DFT results

ScZn2Si2 (C2/m) / DFT (r2SCAN) / C46: -10.8 GPa